DFT results

cesium iron oxide (Cs₄Fe₂O₅) (space group #15), Zn_Fe center, 1 out of 8 by DFT-PBEsol (remark: not the ground state) -> ΔE_sub -0.39 eV
intermetallic MoAl (space group #227), Ge_Al center, 1 out of 16 by DFT-r2SCAN (remark: doubtful: the average over energy may be far from the value at the Fermi level itself, and can even change the other way) -> average DOS within approximately ±0.4 eV of the Fermi level 0.326 states/eV per atom
intermetallic Ru₅Ir₃AgCu (space group #156) by PET-OMat-S (machine-learned potential) -> isotropic shear modulus μ (Hill approximation) 113.3 GPa, aggregate Young's modulus Y (VRH) 294.3 GPa, elastic modulus C11 454.7 GPa, elastic modulus C12 164.5 GPa, elastic modulus C13 144.0 GPa, elastic modulus C33 386.5 GPa
CV₂ (space group #164), P_C center, 1 out of 9 by PBEsol+DMFT -> largest screened d-shell local moment in the paramagnetic phase 0.123 μ_B, maximum instantaneous local moment of a d shell 1.793 μ_B
CaPt2B2C (space group I4/mmm), neutral C vacancy, 30-atom cell by DFT-r2SCAN -> average DOS within approximately ±0.4 eV of the Fermi level 0.179 states/eV per atom
Y3Ru2Ge4 (space group C2/m), (010) surface, 6.4 Å film by N12 -> electron work function 3.56 eV
intermetallic Ti₅Sn₃ (space group #193) by rSCAN -> average DOS within approximately ±0.4 eV of the Fermi level 0.852 states/eV per atom
Ti10Sn7 (space group P-31m), (10-10) surface, 14.1 Å film by DFT-r2SCAN -> electron work function 4.50 eV
zirconium niobium carbide (Zr₄NbC₅) (space group #166) by PET-OMAD-S (machine-learned potential) -> formation energy from the elements -0.90 eV atom⁻¹
hafnium titanium nitride (Hf₂Ti₂N) (space group #65) by PET-OMAD-S (machine-learned potential) -> cell volume per atom 16.1 Å³ per atom
intermetallic Mo₂Ru₅ (space group #166), (11-20) facet, 6.7 Å thick by PET-OMat-S (machine-learned potential) -> surface formation energy 2.59 J/m2
Ti2RhPtAg2Al2 (space group P-4m2) by DFT-HSE06 -> cell volume per atom 15.4 Å³ per atom
SnGeSi (space group Imma), (010) surface, 4.2 Å film, hydrogen-capped by DFT-PBEsol -> theoretical bandgap 0.58 eV
CaS2O6, Sc substituting for Ca in a sheet, 1 in 4 by DFT-PBEsol -> theoretical widest gap in the density of states around E_F 5.418 eV, theoretical HOMO-LUMO gap 0.312 eV
intermetallic Y₂Pd₂Cu₃ (space group #12), (100) facet, 4.4 Å thick by DFT-r2SCAN -> electron work function 3.18 eV
molybdenum oxide (MoO₂), film, in (111) orientation,, ~8 Å thick, outermost O replaced by S by MGGAC -> largest local magnetic moment (spin contribution) 1.823 μ_B